First-principles data

RPBE predicts that a single Ir adatom at an A step (with a square microfacet), with In in every second site of its edge, of Ir(111) (remark: the same calculation in r2SCAN+rVV10 missed its lab check on barriers; the adatom is metastable, as it's lower once it enters or rearranges the surface; the added element's arrangement is assumed) has an energy barrier for an adatom at the upper step edge to descend by exchange with a step-edge atom of 0.182 eV and an Ehrlich-Schwoebel (ES) barrier, exchange mechanism, as descent saddle minus terrace saddle of -0.385 eV.